orthorhombic SrCaAuAl (Amm2, No. 38) by r2SCAN meta-GGA => DOS near E_F (about ±0.2 eV) 0.793 states/eV per atom, mean Fermi velocity ⟨v_F⟩ 4.413 10⁵ m/s
Ta2MoGa (P4/mmm), (110) surface, 7.0 Å film by HSE06 hybrid DFT => DOS near E_F (about ±0.2 eV) 0.485 states/eV per atom
tetragonal LaAg₂Al₂ (100) (P4/nmm, No. 129), slab thickness = 11.0 Å by DFT (PBEsol) => DOS near E_F (about ±0.2 eV) 0.742 states/eV per atom
hexagonal AuInBi (P6₃mc, No. 186) by DFT-LDA => DOS near E_F (about ±0.2 eV) 0.479 states/eV per atom
orthorhombic Pd₆CuAl₂ (Fmmm, No. 69) by DFT (PBEsol) => DOS near E_F (about ±0.2 eV) 0.343 states/eV per atom, Hill shear modulus 63.33 GPa, Young's modulus (Voigt–Reuss–Hill average) 170.4 GPa, Poisson's ratio (Hill) 0.345, polycrystalline longitudinal elastic wave velocity v_l 5.164 km/s, transverse acoustic velocity v_T in polycrystalline form 2.510 km/s
tetragonal MgCo₃Al₂ (P4/mmm, No. 123) by PBEsol+SOC => DOS near E_F (about ±0.2 eV) 0.469 states/eV per atom
orthorhombic VFePt₂ (100) (Pmmn, No. 59), slab thickness = 8.6 Å by DFT (PBEsol) (remark: doubtful) => DOS near E_F (about ±0.2 eV) 0.724 states/eV per atom, spin polarisation in the vicinity of the Fermi level -42.17 %, highest spin magnetic moment among all atomic sites 2.744 Bohr magnetons
orthorhombic Sc₂SbS (001) (Pnma, No. 62), slab thickness = 19.6 Å by vdW-DF-cx => DOS near E_F (about ±0.2 eV) 0.651 states/eV per atom
monoclinic Pd₈SnSb₂ (100) (C2/m, No. 12), slab thickness = 13.8 Å by BEEF-vdW => DOS near E_F (about ±0.2 eV) 0.434 states/eV per atom
FeCoZn, (110)-oriented film, ~10 Å thick by r2SCAN meta-GGA => DOS near E_F (about ±0.2 eV) 0.424 states/eV per atom, spin polarisation in the vicinity of the Fermi level -34.56 %, highest spin magnetic moment among all atomic sites 2.912 Bohr magnetons
BaSrIn, (110)-oriented film, thickness ≈ 14 Å, La substituted for the outermost Ba by TASK => DOS near E_F (about ±0.2 eV) 1.133 states/eV per atom
Se, (001)-oriented film, ~11 Å thick by HSE06+D3(BJ) => DOS near E_F (about ±0.2 eV) 0.228 states/eV per atom
La2Pd6Sn (P-3m1), (10-11) surface, 11.6 Å film by DFT (PBEsol) => DOS near E_F (about ±0.2 eV) 0.520 states/eV per atom
V3C2 (Cmcm), (010) surface, 4.6 Å film by r2SCAN meta-GGA => DOS near E_F (about ±0.2 eV) 0.757 states/eV per atom
orthorhombic Cu₂SnTe₃ (100) (Imm2, No. 44), slab thickness = 6.5 Å by r2SCAN meta-GGA => DOS near E_F (about ±0.2 eV) 0.378 states/eV per atom
Ca₂AlF₈, (100)-oriented film, ca. 13 Å thick, in the ordered crystal's own setting, outermost Ca sites occupied by Mg by DFT (PBEsol) => DOS near E_F (about ±0.2 eV) 1.134 states/eV per atom